DFT results

L12 Pt3Cr (space group Pm-3m, No. 221), at 300 kelvin / r2SCAN / frequency at 50% cumulative lattice thermal conductivity: 65 cm^-1 / frequency at 90% cumulative lattice thermal conductivity: 136 cm^-1
RbGaH2 (space group Pnma), at 300 K / r2SCAN / frequency at 50% cumulative lattice thermal conductivity: 41 cm^-1 / frequency at 90% cumulative lattice thermal conductivity: 221 cm^-1
MgLiN (space group Pnma, No. 62), at 600 kelvin / r2SCAN / frequency at 50% cumulative lattice thermal conductivity: 134 cm^-1 / frequency at 90% cumulative lattice thermal conductivity: 331 cm^-1
PdSm2BaO5 (space group P4/mbm, No. 127), at 600 kelvin / r2SCAN / frequency at 50% cumulative lattice thermal conductivity: 61 cm^-1 / frequency at 90% cumulative lattice thermal conductivity: 353 cm^-1
InBa3S4Cl (space group I4/mcm, No. 140), at 300 kelvin / r2SCAN+rVV10 / frequency at 50% cumulative lattice thermal conductivity: 31 cm^-1 / frequency at 90% cumulative lattice thermal conductivity: 142 cm^-1
CuIn4AlSe8 (space group P-42m), at 300 K / r2SCAN+rVV10 / frequency at 50% cumulative lattice thermal conductivity: 28 cm^-1 / frequency at 90% cumulative lattice thermal conductivity: 61 cm^-1
ZnAl2Te2Se2 (space group P1), at 600 K / r2SCAN+rVV10 / frequency at 50% cumulative lattice thermal conductivity: 38 cm^-1 / frequency at 90% cumulative lattice thermal conductivity: 76 cm^-1
PtCu2Ho2Ba3O10 (space group C2/m, No. 12), at 600 kelvin / r2SCAN / frequency at 50% cumulative lattice thermal conductivity: 48 cm^-1 / frequency at 90% cumulative lattice thermal conductivity: 193 cm^-1